Relaxed structures from a DFT study of cleavage through a sheet of interstitial C in the (001) plane of MoSi2 (I4/mmm); C11b structure, 2.44 C per nm² or 1 per 4 primitive cells of the plane, neutral cell, cut between atomic planes 1.33 Å apart, with Si outermost on both sides

They can include metastable forms, forms that only their symmetry keeps from distorting, and reference structures, such as a clean host or a free molecule. Many lattices were held, and may come from another functional. Learned potentials proposed many of the starting structures, and made any amorphous part.

A slab (1 C, 12 Mo and 24 Si atoms), relaxed in r2SCAN with the first 12 atoms held:
37
Lattice="6.4041 0 0 0 6.4041 0 0 0 22.9" pbc="T T F"
Si 1.602 1.601 10.159
Si 4.804 1.601 10.159
Si 1.602 4.803 10.159
Si 4.804 4.803 10.159
Mo 0.001 0 11.446
Mo 3.203 0 11.446
Mo 0.001 3.202 11.446
Mo 3.203 3.202 11.446
Si 1.602 1.601 12.734
Si 4.804 1.601 12.734
Si 1.602 4.803 12.734
Si 4.804 4.803 12.734
Si 0.001 3.204 6.358
Si 3.203 3.202 6.361
Si 0.001 6.401 6.358
Si 3.203 6.403 6.361
Mo 1.602 1.601 7.57
Mo 4.804 1.601 7.57
Mo 1.602 4.803 7.575
Mo 4.804 4.803 7.575
Si 0.001 0.002 8.846
Si 3.203 0.003 8.849
Si 0.001 3.199 8.846
Si 3.203 3.198 8.849
Si 0.001 3.225 14.047
Si 0.001 6.38 14.047
Si 3.203 0.01 14.056
Si 3.203 3.191 14.056
Mo 1.582 1.601 15.315
Mo 4.824 1.601 15.315
Mo 1.588 4.803 15.376
Mo 4.818 4.803 15.376
Si 3.203 3.254 16.567
Si 3.203 6.351 16.567
Si 0.001 3.351 16.658
Si 0.001 6.254 16.658
C 0.001 1.601 16.908

A periodic cell of the crystal with a sheet of the guest (Mo12Si24C), relaxed in r2SCAN with its height free:
{"group": "C2", "cell": {"a": 9.057, "b": 9.057, "c": 12.013, "beta": 100.86}, "sites": [["C", "2b", 0, 0.2501, 0.5], ["Mo", "2a", 0, 0.1252, 0], ["Mo", "2a", 0, 0.6255, 0], ["Mo", "4c", 0.0833, 0.8751, 0.3325], ["Mo", "4c", 0.0867, 0.379, 0.3309], ["Mo", "4c", 0.1671, 0.6253, 0.6678], ["Mo", "4c", 0.1709, 0.1215, 0.6688], ["Mo", "4c", 0.2498, 0.8753, 0.0002], ["Si", "4c", 0.0268, 0.8753, 0.1092], ["Si", "4c", 0.0278, 0.3758, 0.1095], ["Si", "4c", 0.0528, 0.1281, 0.2215], ["Si", "4c", 0.0578, 0.6226, 0.2211], ["Si", "4c", 0.1094, 0.6262, 0.4415], ["Si", "4c", 0.1253, 0.1101, 0.441], ["Si", "4c", 0.1386, 0.8742, 0.5585], ["Si", "4c", 0.1544, 0.3903, 0.5588], ["Si", "4c", 0.1918, 0.3724, 0.7784], ["Si", "4c", 0.1972, 0.8782, 0.7791], ["Si", "4c", 0.2223, 0.6254, 0.8909], ["Si", "4c", 0.2229, 0.1245, 0.8903]]}

A periodic cell of the crystal with a sheet of the guest (1 C, 12 Mo and 24 Si atoms), relaxed in r2SCAN with its height free:
37
Lattice="6.4041 0 0 0 6.4041 0 -1.601 -1.601 11.9075" pbc="T T T"
Si 3.371 -0.062 0.586
Si 6.249 -0.064 0.586
Si 0.024 3.21 0.721
Si 3.192 3.21 0.72
C 1.608 0.402 0.765
Mo 4.81 1.6 1.983
Mo 4.81 4.818 2.001
Mo 1.607 4.917 2.035
Mo 1.608 1.768 2.242
Si -0.034 0.05 3.361
Si 3.249 0.05 3.362
Si -0.017 3.264 3.358
Si 3.233 3.267 3.356
Si 1.607 1.623 4.735
Si 4.81 1.627 4.688
Si 1.608 4.823 4.688
Si 4.81 4.819 4.692
Mo 0 -0.002 5.976
Mo 3.214 -0.001 5.975
Mo -0.007 3.207 5.992
Mo 3.223 3.21 5.991
Si 1.608 1.582 7.279
Si 4.809 1.576 7.279
Si 1.614 4.781 7.267
Si 4.803 4.782 7.278
Si 0.007 -0.078 8.594
Si 3.208 -0.046 8.612
Si 0.008 3.164 8.6
Si 3.208 3.151 8.595
Mo 1.604 1.532 9.934
Mo 4.813 1.53 9.932
Mo 1.643 4.715 9.874
Mo 4.774 4.714 9.873
Si 0.007 -0.109 11.127
Si 0.005 3.114 11.133
Si 3.209 -0.023 11.224
Si 3.21 3.108 11.189
